Computed values

According to TASK, Sn on Ga's site near the interface of amorphous Al2O3 on β-Ga2O3(-201) (0.5 Å into the β-Ga2O3 from interface 1) (remark: one site in one model; shallow levels aren't counted) has a ground-state charge q at the p-type limit (E_F = VBM) of β-Ga₂O₃ of 1 e and a stable charge with the Fermi level at the CBM of β-Ga₂O₃ of -1 e.

According to r2SCAN meta-GGA, a V_O–H pair near the amorphous SiO₂/β-Ga₂O₃(2̄01) heterointerface (1.0 Å into the β-Ga2O3 from interface 1) (remark: one site in one model; shallow levels aren't counted; the passivant doesn't stay bonded at the defect; its depth differs with its charge) has a ground-state charge q at the p-type limit (E_F = VBM) of β-Ga₂O₃ of 3 e and a stable charge with the Fermi level at the CBM of β-Ga₂O₃ of 1 e.